Computed values

otherwise H-covered Si(001)-2×1, with one Sn atom in the nearest like top site that isn't bonded to the site, reaction SiHCl3(g) → SiHCl2* + Cl* (dissociative adsorption) at the two atoms of one dimer (bare Si and bare Si), 2.36 nm² cell / r2SCAN+rVV10 / Si-Si bond length of the newly formed bond in the product: 2.33 Å / Cl-Si internuclear distance across the new bond in the optimized product structure: 2.08 Å
a-SiO$_{2}$ with a surface OH coverage of 4.1 per nm², full inhibitor layer of butanoic acid (bound by nPrCOOH + OH* → C4H7O2* + H2O), surface cell area 1.45 nm², 3.4 molecules nm⁻² / r2SCAN+rVV10 (remark: this method missed its lab check on layers' densities and losses; one patch of a glass that a learned potential made; the slab has a lower form) / reaction energy per molecule, averaged over the layer: -0.02 eV / reaction energy of putting back the most weakly held molecule: 0.01 eV
monoclinic HfO2 (space group P21/c), interstitial H next to interstitial N, net spin 0 μB at charge +2 and 1 μB at charge +1, in a metastable form at charge +1 / r²SCAN (remark: a lower electronic state was found; one charge is never the lowest (negative U); one vibration describes it poorly; the host also self-traps holes; such barriers missed their lab check, and real ones can be far lower) / ΔE$_{b}$ for hole capture, q = +1 (classical, from potential energy curves along the configuration coordinate): 0.29 eV
gaseous NbF2 / PBE0-D3(BJ) / total dipole moment: 0.55 D / HOMO level: -6.04 eV / theoretical E$_{LUMO}$ − E$_{HOMO}$: 3.86 eV / ZPVE: 8.4 kJ/mol / standard molar entropy S°_m(298 K): 285 J/(mol K) / strongest infrared absorption peak, harmonic wavenumber: 680 cm-1
the gas-phase dissociative ionization e⁻ + CFClBr2 → CClBr2 + F⁺ + 2 e⁻ / B2GP-PLYP-D3(BJ)//ωB97X-D3(BJ) (remark: this method's mean absolute error is over its lab check's limit) / minimum energy thermochemically required for the reaction at 0 K: 21.71 eV
otherwise clean Si(001)-2×1, reaction SiH2Cl* → SiH2* + Cl* (decomposition of an adsorbed fragment; the group's Cl moves to a surface Si atom that is three or more bonds from its site, and its Si atom bonds to a surface Si atom that is two bonds from its site) at the two atoms of one dimer (Si-SiH2Cl and Ge-Cl), 2.36 nm² cell / HSE06-D3(BJ)//r2SCAN+rVV10 (remark: not checked against measurements; a state with two lone dangling bonds may have a lower, spin-polarized form) / reaction energy, E(products) − E(reactants): -0.55 eV
gas-phase dissociative ionization e⁻ + Se(vinyl)Cl → SeCl⁺ + C2H3 + 2 e⁻ / r2SCAN-D4//ωB97X-D3(BJ) (remark: not checked against measurements) / minimum energy thermochemically required for the reaction at 0 K: 12.14 eV
gaseous Hf(EtCp)(NMe2), name: (dimethylamido)(ethylcyclopentadienyl)hafnium / ωB97X-D3(BJ) / shortest distance from the central hafnium atom to a ligand carbon atom: 2.505 Å / max. central atom-ligand distance d(Hf-C): 2.567 Å / internuclear separation R(Hf–N): 2.040 Å / EtCp-Hf-N angle: 171 degrees
Si-Si bond cleavage in SiF$_{3}$-SiH$_{3}$ (a cluster model of silicon) by F⁻ in aqueous solution, explicit solvation by 3 further H2O, 1 mol dm⁻³ etchant, by an associative mechanism / ωB97M-V/SMD//B3LYP-D4 (remark: this method missed its lab check) / reactant complex (RC) electronic energy relative to infinitely separated reactants: -27.7 kJ/mol / ΔE$_{elec}$ of the first intermediate (adduct) vs. separated reactants: -92.0 kJ/mol / E$_{elec}$ of the Si–O bond-forming transition state TS2 relative to the sum of the isolated reactant energies: -79.3 kJ/mol / electronic energy change on forming the second intermediate (an adduct) from the isolated reactants: -89.7 kJ/mol / electronic energy of the third transition state relative to the separated reactants (Si-Si breaks and 2 H transfers): -16.5 kJ/mol / ΔE$_{el}$(separated reactants → product complex): -204.5 kJ/mol
gas-phase dissociation EtPO3H2⁺ → CH3CHP(O)(OH)2⁺ (rearranged) + H, parent molecule: ethylphosphonic acid / ωB97M-V//ωB97X-D3(BJ) (remark: not checked against measurements) / fragmentation energy at 0 K: 0.49 eV
reduced-density amorphous InGaZnO$_{4}$ (ρ = 5.24 g cm⁻³), O atom (bonded to 2 In and 1 Ga; 3.23 Å from the defect) at an O vacancy (charge 0; the missing O was bonded to 1 In and 2 Zn; nearest metals Zn at 1.6 Å, In at 1.8 Å, Zn at 2.1 Å, Zn at 3.8 Å and In at 4.0 Å) / HSE06 on r2SCAN geometries (remark: such values missed their lab check; a learned potential made the glass) / C_Q(¹⁷O): 4.93 MHz
Ru (ruthenium) (space group P6$_{3}$/mmc), freestanding 0.7-nm-thick (10$\bar{1}$0)-oriented thin film, atomic layers: 6, termination: Ru on both faces, cut 0.78 Å above the adjacent layer, top-face adsorbate: ordered N, 8.7 at./nm² / PBEsol on rescaled r2SCAN geometries (remark: functionals differ widely on its moments) / largest atomic moment, m$_{max}$: 0.22 Bohr magnetons / min. on-site moment μ$_{min}$ (negative if antiparallel to μ$_{max}$): 0.00 Bohr magnetons / sum of local magnetic moments per 7-atom cell: 0.31 Bohr magnetons